Simulation summary

[DFT-r2SCAN] monoclinic Ce2EuSi2S8 [Cc, No. 9]: Ce 5d electron count per atom (filled states) = 1.6, Ce 4f electron count per atom (filled states) = 1.2, occupied Ce 4f band center relative to the valence band maximum = -1.04 eV, Eu 5d electron count per atom (filled states) = 1.2, Eu 4f electron count per atom (filled states) = 6.9, occupied Eu 4f band center relative to the valence band maximum = -0.08 eV
[DFT-r2SCAN] orthorhombic CaRu2Si2 [Fddd, No. 70]: free-carrier plasma frequency = 1.58 eV, square root of the mean-square Fermi velocity = 2.97 ×10⁵ m/s, ρλ = 65.6 ×10⁻¹⁶ Ω m², minimum plasma frequency = 1.06 eV, ħω_p (max) = 2.14 eV, ρλ along the most favorable axis = 38.3 ×10⁻¹⁶ Ω m²
[r2SCAN with spin–orbit coupling] monoclinic C10H10Na2O8S2 [P21/c, No. 14]: VB spin splitting = 0.00 meV, k-linear spin-splitting coefficient of the valence band = 0.00 eV Å, conduction-band spin splitting = 0.00 meV, CB spin-splitting coefficient α = 0.00 eV Å
[DFT-r2SCAN] rhombohedral Ba2PtZn6Al [R-3m, No. 166]: R at λ = 450 nm = 54 %, R at λ = 550 nm = 60 %, R at λ = 633 nm = 60 %, R at λ = 650 nm = 60 %